Calculated properties

| formula | case | method | remark | result |
|---|---|---|---|---|
| clean Co(0001) | ordered monolayer of the amine C8H19N (R-NH2 → RNH2*, R = octyl) | rev-vdW-DF2 | not checked against measurements; a small difference, which magnifies errors | incremental reaction energy per added molecule (3.81 → 4.76 nm⁻², negative if exothermic) -1.2 eV; incremental reaction energy per added molecule (4.76 → 5.44 nm⁻², negative if exothermic) -0.7 eV |
| clean Ru(0001) | inhibitor layer of 1,3-diisopropylimidazol-2-ylidene (bound by IiPr → C9H15N2* + ½ H2), 1.57 nm² periodic slab model | rev-vdW-DF2//r2SCAN+rVV10 | r2SCAN+rVV10 missed its lab check on layers' densities and losses; its electronic state is in doubt | mean reaction energy of the molecules added between 1.9 and 2.5 per nm² 1.06 eV |
| bare Mo(110) | ordered monolayer of the thiol C6H5F9S (R-SH → RS* + ½ H2, R = 1H,1H,2H,2H-perfluorohexyl) | BEEF-vdW on rev-vdW-DF2 geometries | not checked against measurements; a small difference, which magnifies errors | incremental reaction energy per added molecule (2.38 → 2.86 nm⁻², negative if exothermic) -3.0 eV; incremental reaction energy per added molecule (2.86 → 3.58 nm⁻², negative if exothermic) -2.4 eV |
| pristine (100) surface of TiN | inhibitor layer of 1-hexyne (bound by BuCCH → C6H9* + ½ H2), 1.78 nm² periodic slab model | rev-vdW-DF2//r2SCAN+rVV10 | r2SCAN+rVV10 missed its lab check on layers' densities and losses; its electronic state is in doubt | mean reaction energy of the molecules added between 0 and 0.6 per nm² -0.55 eV; mean reaction energy of the molecules added between 0.6 and 1.1 per nm² -0.67 eV; mean reaction energy of the molecules added between 1.1 and 1.7 per nm² -0.66 eV; mean reaction energy of the molecules added between 1.7 and 2.2 per nm² -0.74 eV; mean reaction energy of the molecules added between 2.2 and 3.4 per nm² -0.67 eV; mean reaction energy of the molecules added between 3.4 and 3.9 per nm² -0.31 eV |
| clean Cu(111) | ordered monolayer of the phosphonic acid C6H7O3P (R-PO(OH)2 → RPO3* + H2, R = phenyl) | r2SCAN+rVV10 on rev-vdW-DF2 geometries | not checked against measurements; a small difference, which magnifies errors | incremental reaction energy per added molecule (3.64 → 4.55 nm⁻², negative if exothermic) -3.6 eV |
| TiO2(101) (anatase, clean surface) | ordered monolayer of the phosphonic acid C12H11O3P (R-PO(OH)2 → RPO3H* + H*, R = biphenyl-4-yl, H* on a surface anion) | rev-vdW-DF2 | not checked against measurements; a small difference, which magnifies errors; at one density or more, not every molecule is bonded to the surface; at one density or more, protons moved, so the layer isn't quite the equation's product | incremental reaction energy per added molecule (3.45 → 5.17 nm⁻², negative if exothermic) -0.2 eV |
| bare monoclinic HfO2(001) | ordered monolayer of the thiol C2H6S (R-SH → RS* + H*, R = ethyl, H* on a surface anion) | rev-vdW-DF2 | not checked against measurements; a small difference, which magnifies errors | incremental reaction energy per added molecule (2.53 → 3.79 nm⁻², negative if exothermic) -1.1 eV |
| wurtzite CoO(0001) with 5.7 bridging OH per nm² (a model of cobalt's native oxide) | inhibitor layer of acetylacetone (enol) (bound by Hacac + OH* → C5H7O2* + H2O), 1.40 nm² cell | r2SCAN+rVV10 | this method missed its lab check on layers' densities and losses | mean reaction energy of the molecules added between 0 and 0.7 per nm² -0.88 eV; mean reaction energy of the molecules added between 0.7 and 1.4 per nm² -0.89 eV; mean reaction energy of the molecules added between 1.4 and 2.1 per nm² -0.97 eV; mean reaction energy of the molecules added between 2.1 and 2.8 per nm² -0.66 eV; mean reaction energy of the molecules added between 2.8 and 3.6 per nm² 0.16 eV |
| clean Pt(111) | inhibitor layer of bis(dimethylamino)dimethylsilane (bound by SiMe2(NMe2)2 → SiC6H17N2* + ½ H2), 1.67 nm² periodic slab model | RPBE//r2SCAN+rVV10 | r2SCAN+rVV10 missed its lab check on layers' densities and losses; another form might fill its gaps | mean reaction energy of the molecules added between 0.6 and 1.2 per nm² 1.82 eV; mean reaction energy of the molecules added between 1.2 and 1.8 per nm² 2.07 eV |
| pristine (001) facet of monoclinic-phase WO3 | ordered monolayer of the thiol C4H10S (R-SH → RS* + H*, R = butyl, H* on a surface anion) | r2SCAN+rVV10 on rev-vdW-DF2 geometries | not checked against measurements; a small difference, which magnifies errors; at one density or more, protons moved, so the layer isn't quite the equation's product | incremental reaction energy per added molecule (1.84 → 3.69 nm⁻², negative if exothermic) -1.2 eV |
| a-SiO2 with an OH site density of 4.1 sites/nm² | inhibitor layer of (dimethylamino)dimethyl(octyl)silane (bound by SiMe2(nOct)(NMe2) + H* → SiC10H23* + C2H7N), 1.45 nm² periodic slab model | r2SCAN+rVV10 | this method missed its lab check on layers' densities and losses; one patch of a glass that a learned potential made; the slab has a lower form | mean reaction energy of the molecules added between 0 and 0.7 per nm² -1.47 eV; mean reaction energy of the molecules added between 0.7 and 1.4 per nm² -1.33 eV; mean reaction energy of the molecules added between 1.4 and 2.1 per nm² -1.03 eV; mean reaction energy of the molecules added between 2.1 and 2.8 per nm² -1.06 eV; mean reaction energy of the molecules added between 2.8 and 3.4 per nm² -0.58 eV |
| pristine (111) face of Cu2O | ordered monolayer of the carboxylic acid C19H38O2 (R-COOH → RCOO* + H*, R = octadecyl, H* on a surface anion) | BEEF-vdW on rev-vdW-DF2 geometries | not checked against measurements; a non-stoichiometric surface may be more stable; a small difference, which magnifies errors; at one density or more, not every molecule is bonded to the surface; at one density or more, protons moved, so the layer isn't quite the equation's product; at one density or more, includes a rearrangement of the surface | incremental reaction energy per added molecule (3.23 → 4.84 nm⁻², negative if exothermic) -1.0 eV |
| adsorbate-free α-Al2O3(0001) | ordered monolayer of the thiol C12H10S (R-SH → RS* + H*, R = biphenyl-4-yl, H* on a surface anion) | BEEF-vdW on rev-vdW-DF2 geometries | not checked against measurements; a small difference, which magnifies errors | incremental reaction energy per added molecule (2.56 → 3.41 nm⁻², negative if exothermic) -2.3 eV; incremental reaction energy per added molecule (3.41 → 5.11 nm⁻², negative if exothermic) -0.6 eV |
| clean W(110) | inhibitor layer of imidazole (bound by imidazole → C3H3N2* + ½ H2), 1.48 nm² periodic slab model | optB88-vdW//r2SCAN+rVV10 | r2SCAN+rVV10 missed its lab check on layers' densities and losses | mean reaction energy of the molecules added between 0 and 0.7 per nm² -2.07 eV; mean reaction energy of the molecules added between 0.7 and 1.3 per nm² -2.03 eV; mean reaction energy of the molecules added between 1.3 and 2 per nm² -1.99 eV; mean reaction energy of the molecules added between 2 and 2.7 per nm² -2.01 eV; mean reaction energy of the molecules added between 2.7 and 3.4 per nm² -1.82 eV; mean reaction energy of the molecules added between 3.4 and 4 per nm² -1.74 eV |
| bare wurtzite ZnO(10-10) | ordered monolayer of the thiol C12H26S (R-SH → RS* + H*, R = dodecyl, H* on a surface anion) | rev-vdW-DF2 | not checked against measurements; a small difference, which magnifies errors | incremental reaction energy per added molecule (2.98 → 3.98 nm⁻², negative if exothermic) -2.5 eV; incremental reaction energy per added molecule (3.98 → 4.47 nm⁻², negative if exothermic) -2.3 eV |
| amorphous Si3N4, surface groups: 4.3 NH2/nm² + 4.3 NH/nm² | inhibitor layer of 1-octanethiol (bound by OctSH + NH2* → C8H17S* + NH3), 1.16 nm² periodic slab model | HSE06-D3(BJ)//r2SCAN+rVV10 | r2SCAN+rVV10 missed its lab check on layers' densities and losses; one patch of a glass that a learned potential made; the slab has a lower form; this layer may not form | mean reaction energy of the molecules added between 0 and 0.9 per nm² -0.94 eV; mean reaction energy of the molecules added between 0.9 and 1.7 per nm² -0.80 eV; mean reaction energy of the molecules added between 1.7 and 2.6 per nm² -0.48 eV; mean reaction energy of the molecules added between 2.6 and 3.4 per nm² -0.48 eV; mean reaction energy of the molecules added between 3.4 and 4.3 per nm² 0.10 eV |